Calculated properties

1. MoOCl4/H2/NH3 thermal ALD of Mo2N on Mo/N-terminated β-Mo2N(001), doses: 10 Pa for 2 s then 100 Pa for 10 s then 100 Pa for 10 s, with 5 s purges: a mean-field microkinetic model on optB88-vdW//rev-vdW-DF2 (worse than guessing on published processes) (remark: this model missed its lab check; the model lacks some of a nitride's states, so a lack of growth may be false; saturation is unsure, as dense layers rebuild the surface; no growth of Mo2N; that may be false, as this functional puts deposition too far uphill) net Mo GPC at 200 °C 0.00 atoms/nm², net N GPC at 200 °C 0.00 atoms/nm², net Mo GPC at 300 °C 0.00 atoms/nm², net N GPC at 300 °C 0.00 atoms/nm², net Mo GPC at 400 °C -0.070 atoms/nm², net N GPC at 400 °C -0.035 atoms/nm²
2. thermal atomic layer deposition of Mo on the (111) face of molybdenum from allyldicarbonyl(cyclopentadienyl)molybdenum(II) and then CH3OH, doses: 10 Pa for 2 s then 100 Pa for 10 s, with 5 s purges: a mean-field microkinetic model on r²SCAN+rVV10//rev-vdW-DF2 (worse than guessing on published processes) (remark: this model missed its lab check; the precursor already loosens a ligand as it lands; the model has no sink for the precursor's carbon, so any that stays limits growth; no growth of Mo, with solid C favoured; that may be false, as this functional puts deposition too far uphill) net Mo GPC at 100 °C 0.00 atoms/nm², net Mo GPC at 200 °C 0.00 atoms/nm², net Mo GPC at 300 °C 0.00 atoms/nm², net Mo GPC at 400 °C 0.00 atoms/nm²